The Pt_i defect in melt-quenched amorphous Si33.33O66.67 was studied in DFT-HSE06 (remark: this method missed its lab check; a learned potential made the glass; HSE06 spreads holes too much in silica; often inside a band), where its site-to-site standard deviation of the vertical transition level (+1 → +2) relative to the valence band maximum equals 0.20 eV and its site-to-site standard deviation of the vertical transition level (0 → -1) relative to the valence band maximum equals 0.55 eV.